Calculated properties

r2SCAN gives a Si dangling bond (backed by two Si and one Ge) near the interface of SiO2 on Si0.75Ge0.25(110) strained to Si (0.8 Å into the Si0.75Ge0.25 from interface 2, total charge +1, reaction: Si-H + H on an anion → bare Si + H2) (remark: one path at one site in one model; the H2 is bound to the site; the reactants have a lower arrangement; the same calculation in HSE06 missed its lab check) an activation barrier in the forward direction of 0.43 eV and an energy change of the reaction (products minus reactants) of 0.26 eV.
r2SCAN+rVV10 predicts that a Si dangling bond (backed by two Si and one Ge, a centre of the Pb family) near the interface of SiO2 on Si0.5Ge0.5(001) with the in-plane lattice parameter of the Si0.5Ge0.5 fixed to that of Si (0.9 Å into the Si0.5Ge0.5 from interface 1, total charge 0, reaction: Si-F + H2O → Si-OH + HF) (remark: one path at one site in one model; the reactants have a lower arrangement; not checked against measurements) has an activation barrier in the forward direction of 0.89 eV and an energy change of the reaction (products minus reactants) of -0.04 eV.
HSE06 gives a regular Si-O bond near the SiO2/4H-SiC(11-20) interface (0.2 Å into the 4H-SiC from interface 1, total charge 0, reaction: Si-O + H2 → Si-H + H-O) (remark: one path at one site in one model; not checked against measurements) an activation barrier in the forward direction of 3.12 eV, a barrier height for the reverse reaction of 1.44 eV and an energy change of the reaction (products minus reactants) of 1.68 eV.